Computed values

## Ni2SnCuIn2 intermetallic (P3m1)
GGA-PBEsol results
volume per atom: 17.5 Å³ per atom